Formula	Case	Method	Remark	Result
α-cristobalite SiO$_2$(101) surface with 4.9 NH$_2$/nm²	band of the antisymmetric C-H stretch of CH3 bonded to N (the lower in wavenumber of 2 such; 3 modes per cell) at the reacting site after the step N-H* + Hf(NEtMe)4 → N-Hf(NEtMe)3* + HNEtMe, simulation cell of 1.6 nm²	rev-vdW-DF2	such values missed their lab check in r2SCAN+rVV10; one of several forms of this termination; the product may have lower forms	intensity-weighted harmonic frequency ΣI_iω_i/ΣI_i 2880 cm⁻¹
bare silicon (001) surface with a 2×1 reconstruction	band of the scissor of SiH2 bonded to C and Ge (one mode per cell) at the reacting site after the step SiH3CH3(g) → SiH2CH3* + H* (at neighbouring atoms of two dimers in one row (bare Si and bare Ge)), simulation cell of 2.4 nm²	GGA-PBEsol	the product may have lower forms	harmonic frequency 887 cm⁻¹